First-principles data

r2SCAN+rVV10 run on freestanding ZrO₂ membrane with (100) faces and 6 cation layers, derived from the tetragonal P42/nmc polymorph, clean slab, indexed to a 3.6 × 3.6 × 5.2 Å bulk cell (remark: not checked against measurements; the film left that phase as it relaxed, and what it became depends on the search) finished: excess stress per surface in the direction of the 5.20 Å cell edge (positive values tensile) = -5.28 N/m, excess stress per surface transverse to the 5.20 Å cell edge (positive values tensile) = 7.91 N/m, absolute excess shear stress per surface along the 5.20 Å lattice vector = 0.04 N/m